Sr3Zn2P4 (strontium zinc phosphide) in C2/m, No. 12; GAM; formation energy per atom: -0.47 eV/atom
Mg2CoZnCu2 in C2/m; DFT (PBEsol); average DOS within approximately ±0.4 eV of the Fermi level: 0.597 states/eV per atom; Hill-averaged shear modulus G_H: 53.44 GPa; Young's modulus (Voigt–Reuss–Hill average): 137.9 GPa; highest Γ-point phonon frequency of the simulation cell: 324.5 cm⁻¹; enthalpy of mixing ΔH_mix from the R-3m end members Mg2CoZn3 and Mg2CoCu3: -29.91 meV/atom; polycrystalline Poisson's ratio ν (Hill average): 0.291
HfNi2Si2 in I4/mmm; DFT (PBEsol) (remark: without LO-TO splitting); highest optical phonon frequency at Γ: 520 cm⁻¹
Sr4YSc7O16 in Pm, at 4 GPa; B1WC; computed E_g^dir: 4.946 eV
CsCd4Bi3 in P4/mmm; HSE06 hybrid DFT; C33: 24.13 GPa; C44: 7.83 GPa; polycrystalline Poisson's ratio ν (Hill average): 0.295; speed of sound (longitudinal, polycrystalline): 2.144 km/s; aggregate shear-wave velocity V_S: 1.156 km/s; elastic Debye temperature θ_D: 117.9 K
Mo3Cr in Pm-3n; PET-OMAD-S (machine-learned potential); Hill-averaged shear modulus G_H: 94.39 GPa; Young's modulus (Voigt–Reuss–Hill average): 252.2 GPa; C11: 456.0 GPa; C12: 156.0 GPa; C44: 68.60 GPa; polycrystalline Poisson's ratio ν (Hill average): 0.336
Li2MgBr4 in Cmmm, +2.25% shear strain between [100] and [001]; MACE-MPA-0 (machine-learned potential); ΔE vs. the undeformed cell: 0.323 meV/atom; shear stress: 0.189 GPa
germanium disulfide in I-42d, No. 122, +2.4% biaxial strain in the (110) plane, other dimensions held; HISS; minimum optical phonon frequency ω_min at the Γ point (imaginary modes negative): 95.42 cm⁻¹
Ca2MnO3 in Immm, on the lattice of Ca2CuO3; r2SCAN meta-GGA; minimum optical phonon frequency ω_min at the Γ point (imaginary modes negative): 180.4 cm⁻¹
W3MoN4 (tungsten molybdenum nitride) in P-6m2, No. 187; r2SCAN meta-GGA; formation energy per atom: -0.23 eV/atom
Li2MgZrSe4 in P2/m; DFT (PBEsol); minimum optical phonon frequency ω_min at the Γ point (imaginary modes negative): 47.52 cm⁻¹
NaK2P in Fm-3m; r2SCAN meta-GGA (remark: doubtful); relative permittivity ε_r (electronic contribution, averaged over directions): 6.953; orientationally averaged refractive index in the long-wavelength limit: 2.637
Cd2Hg3SSe4 in R3m; TASK; electron band mass: 0.05 mₑ
scheelite-type lead molybdate; vdW-DF-cx; computed E_gap: 2.67 eV
LaPdNi4 in Cmmm; MVS; average DOS within approximately ±0.2 eV of the Fermi level: 0.968 states/eV per atom; spin polarization near the Fermi level: -67.94 %; largest atomic spin magnetic moment: 0.535 μB
Sc2SbS in R-3m; r2SCAN meta-GGA; ρ: 4.751 g/cm^3; average nearest-neighbour interatomic distance: 2.720 angstrom; length of lattice vector a: 3.886 angstrom; unit cell dimension c: 19.55 angstrom; ⟨d_NN⟩ (S site, 6-fold coordination): 2.664 angstrom
SnNb4C2P in P-6m2, No. 187; r2SCAN meta-GGA; cell volume per atom: 14.8 A^3/atom
ZnAgLiSiSe4 in I-4, No. 82; HISS+SOC; C13: 37.20 GPa; C33: 69.61 GPa; C44: 21.93 GPa; polycrystalline Poisson's ratio ν (Hill average): 0.319; speed of sound (longitudinal, polycrystalline): 4.060 km/s; aggregate shear-wave velocity V_S: 2.093 km/s
rock-salt magnesium selenide, at 3 GPa; r2SCAN meta-GGA; cell volume per atom: 19.6 A^3/atom
In2GeS in I-42d; PET-MAD-S 1.6 (machine-learned potential) (remark: without LO-TO splitting); highest optical phonon frequency at Γ: 245 cm⁻¹
Fe2RuCd3 in P4/mmm; PBEsol+DMFT; largest long-lived d-shell local moment in the paramagnetic state: 2.465 μB; instantaneous d-shell moment (maximum over sites): 2.635 μB
Mg4S2SeTe in Amm2, No. 38; WC; formation energy per atom: -1.19 eV/atom
PrSeF in P4/nmm, No. 129; DFT (PBEsol); cell volume per atom: 18.8 A^3/atom
AlGa3P2Sb2 in Pmm2, No. 25; DFT (PBEsol); Hill-averaged shear modulus G_H: 38.15 GPa; Young's modulus (Voigt–Reuss–Hill average): 95.83 GPa; polycrystalline Poisson's ratio ν (Hill average): 0.256; empirically estimated Vickers hardness: 5.761 GPa; speed of sound (longitudinal, polycrystalline): 5.000 km/s